Calculations on CuI (copper(I) iodide) (space group F-43m, #216) (under uniaxial tension along [100], all other stress components relaxed) with r2SCAN (remark: past the first instability in r2SCAN) yield an energy relative to the unstrained structure at 60% tensile strain of 752.8 meV/atom, an energy relative to the unstrained structure at 62.5% tensile strain of 803.2 meV/atom, an energy relative to the unstrained structure at 65% tensile strain of 853.8 meV/atom, an energy relative to the unstrained structure at 67.5% tensile strain of 904.4 meV/atom and an energy relative to the unstrained structure at 70% tensile strain of 954.6 meV/atom.

With r2SCAN, we obtain for TaC (space group Fm-3m) (in tension along [111], other stresses relaxed) an energy relative to the unstrained structure at 1% tensile strain of 1.7 meV/atom, an energy relative to the unstrained structure at 2.5% tensile strain of 10.3 meV/atom, an energy relative to the unstrained structure at 5% tensile strain of 40.4 meV/atom, an energy relative to the unstrained structure at 7.5% tensile strain of 88.7 meV/atom and an energy relative to the unstrained structure at 10% tensile strain of 153.1 meV/atom.

Calculations on AlN (space group F-43m) (in tension along [100], other stresses relaxed) with r2SCAN (remark: past the first instability in r2SCAN) yield an energy relative to the unstrained structure at 52.5% tensile strain of 2018.9 meV/atom.

Calculations on TiAl (titanium aluminide) (space group P4/mmm, #123) (L1₀, uniaxial tension along [110], other stresses relaxed) with r2SCAN yield an energy relative to the unstrained structure at 1% tensile strain of 0.8 meV/atom, an energy relative to the unstrained structure at 2.5% tensile strain of 5.0 meV/atom and an energy relative to the unstrained structure at 5% tensile strain of 18.2 meV/atom.